{"compound": "Rb2MnZrS4", "space_group": "Fddd", "method": "r²SCAN+rVV10", "average volume per atom [Å³ per atom]": 30.3}
{"compound": "SrSn2Te3", "space_group": "Pmc21", "method": "r²SCAN+rVV10", "average volume per atom [Å³ per atom]": 33.5}